Simulation summary

crystal  case  method  remark  defect level for the vertical transition from charge 0 to -1, measured from the silicon valence band edge [eV]  relaxation energy after the vertical transition from charge 0 to -1 [eV]  defect level for the vertical transition from charge -1 to 0, measured from the silicon valence band edge [eV]  relaxation energy after the vertical transition from charge -1 to 0 [eV]  1D configuration coordinate offset ΔQ, charge states 0/-1 [amu^½ Å]
nitrided SiO2 on Si(110)  Si dangling bond (backed by three Si, a centre of the Pb family) near the interface, 1.0 Å into the Si from interface 2  DFT-HSE06  one site in one model; this method failed its lab check  1.26  0.34  0.51  0.41  2.8